First-principles data

* CdS (P1), neutral cadmium-site vacancy (site 3 of 6), 36-atom cell, Cd-rich: PBEsol formation energy 4.11 eV
* InScFr₂Cl₆ (Fm-3m), neutral chlorine-site vacancy, 30-atom cell, from the pure elements: SCAN+rVV10 (remark: doubtful: it includes the strain energy of another functional's geometry) formation energy 4.07 eV
* Au₃YCa₂ (Cmmm), neutral calcium-site vacancy, 24-atom cell, from the pure elements: r²SCAN+SOC (remark: doubtful: it includes the strain energy of another functional's geometry) formation energy 1.62 eV
* LaInO (P4/nmm), neutral H interstitial, 24-atom cell, from the pure elements: SevenNet-0 (machine-learned potential) formation energy 0.03 eV
* BiSnRb (P6₃mc), neutral interstitial oxygen atom, 24-atom cell, from the pure elements: r²SCAN formation energy -2.56 eV
* NbTaHf (P3m1), neutral niobium-on-tantalum antisite, 27-atom cell, from the pure elements: PBEsol formation energy -0.08 eV
* ordered ZnS₀.₅Se₀.₅ (Pmm2), neutral zinc-on-sulfur antisite (site 1 of 3), 24-atom cell, from the pure elements: PBEsol+D3(BJ) (remark: doubtful: it includes the strain energy of another functional's geometry) formation energy 5.83 eV
* SrAlVO5 (C2/c), neutral V-on-Sr antisite, 32-atom cell, from the pure elements: HSE06 formation energy 2.44 eV
* Cd₄Mg₂S₃Se₃ (P3m1), neutral selenium-site vacancy (next to 3 Cd and 1 Mg), 48-atom cell, from the pure elements: r²SCAN+rVV10 (remark: doubtful: it includes the strain energy of another functional's geometry) formation energy 3.21 eV
* TlWOBr₄ (C2/m), neutral bromine-site vacancy (site 1 of 2), 28-atom cell, from the pure elements: r²SCAN+rVV10 formation energy 2.68 eV
* Mo₂WS₅Te (P3m1), neutral molybdenum-on-tungsten antisite, 63-atom cell, from the pure elements: HSE06 (remark: doubtful: it includes the strain energy of another functional's geometry) formation energy -0.20 eV
* BiCuSrSe₃ (P-1), neutral selenium-site vacancy (5-fold site), 36-atom cell, from the pure elements: r²SCAN formation energy 2.35 eV
* HgCdSSe (Pmn2₁), neutral sulfur-on-selenium antisite, 32-atom cell, from the pure elements: BLYP (remark: doubtful: it includes the strain energy of another functional's geometry) formation energy -0.35 eV
* RhRuZr₄ (P4/mmm), neutral rhodium-site vacancy, 24-atom cell, from the pure elements: HSE06 (remark: doubtful: it includes the strain energy of another functional's geometry) formation energy 2.65 eV
* MgPb3S3Se (R3m), neutral Mg-on-Pb antisite (site 1 of 3), 32-atom cell, from the pure elements: PBEsol formation energy -1.41 eV
* ZnCaGe (P6₃/mmc), neutral germanium-site vacancy, 24-atom cell, from the pure elements: r²SCAN formation energy 2.56 eV
* Bi₂ZnZr₃Hf₃ (P31m), neutral bismuth-on-zirconium antisite, 27-atom cell, from the pure elements: r²SCAN formation energy 2.44 eV
* WTi (Pmmn), neutral titanium-site vacancy (next to 8 Ti and 6 W), 32-atom cell, Ti-rich: HSE06 (remark: doubtful: it includes the strain energy of another functional's geometry) formation energy 2.58 eV
* SnPtLu (P31m), neutral lutetium-site vacancy, 27-atom cell, from the pure elements: r²SCAN+D3(BJ)-ATM+SOC (remark: doubtful: it includes the strain energy of another functional's geometry) formation energy 3.75 eV
* ThBaP₂O₈ (C2/c), neutral oxygen-site vacancy (site 3 of 4), 48-atom cell, from the pure elements: HSE06 formation energy 4.91 eV
* Al₆N₂P₃As (Cm), neutral interstitial lithium atom, 36-atom cell, from the pure elements: PBEsol formation energy 0.24 eV
* Co₃FeY₂Si₄ (P-4m2), neutral silicon-site vacancy (next to 2 Co, 2 Fe and 1 Si), 40-atom cell, from the pure elements: PBEsol formation energy 4.24 eV
* Pt₂La₃Si₄ (C2/m), neutral interstitial silicon, 27-atom cell, from the pure elements: WC (remark: doubtful: it includes the strain energy of another functional's geometry) formation energy 1.01 eV
* Zn₇S₅Te₂ (Cm), neutral zinc-on-tellurium antisite (site 1 of 2), 28-atom cell, from the pure elements: r²SCAN formation energy 3.60 eV
* ZrAuZn4 (P6/mmm), neutral Zn-on-Zr antisite, 36-atom cell, from the pure elements: r²SCAN formation energy 2.09 eV
* Cs₃SO₄F (P-43m), neutral interstitial oxygen, 36-atom cell, from the pure elements: PBEsol formation energy 3.22 eV
* HgCd₂Mg₃Te₆ (Cm), neutral tellurium-site vacancy (site 6 of 6), 36-atom cell, from the pure elements: r²SCAN formation energy 3.50 eV
* ZrSSe (P3m1), neutral sulfur-site vacancy (site 4 of 4), 36-atom cell, from the pure elements: rVV10 formation energy 3.47 eV
* Ga₃Y (C2/m), neutral interstitial helium atom, 36-atom cell, Y-rich: PBEsol formation energy 2.65 eV
* Cu₂LaGeSi (I4mm), neutral copper-on-lanthanum antisite, 25-atom cell, from the pure elements: HSE06 (remark: doubtful: it includes the strain energy of another functional's geometry) formation energy 5.10 eV
* Zn₄Cd₂S₃Se₃ (P3m1), neutral zinc-site vacancy (site 4 of 4), 48-atom cell, from the pure elements: r²SCAN+D4 (remark: doubtful: it includes the strain energy of another functional's geometry) formation energy 3.60 eV
* NbTiZrN₃ (C2/c), neutral zirconium-on-niobium antisite, 36-atom cell, from the pure elements: vdW-DF2 (remark: doubtful: it includes the strain energy of another functional's geometry) formation energy -1.15 eV